{"compound": "oxygen at the coincidence-lattice interface between Rh(111) and the N-terminated (000-1) face of wurtzite-structure AlN", "system": "substitutional at the Rh site under greatest compression, 0.75 nm² per solute, 4:3 supercell matching, rotation 30°, in-plane strain in AlN of -0.1% and -0.1%", "method": "DFT (r2SCAN)", "remark": "not checked against measurements; an idealized interface, with no sites tried inside the AlN", "ΔE_seg from a bulk Rh interstitial site (negative = attractive) [eV]": -0.84}
{"compound": "indium gallium zinc oxide", "space_group": "P2/m", "system": "point defect Cr_Ga, Ga and Zn ordered in rows, charge 0, spin 3/2, about Cs symmetry, nucleus: Ga with 5 O at 1.90 to 2.14 Å, 3.06 Å from the atom with the most spin", "method": "DD-PBE0 on HSE06 geometries", "nuclear quadrupole coupling constant (NQCC) of gallium-69 [MHz]": 7.01, "atomic spin population (Voronoi partitioning) [electrons]": 0.006}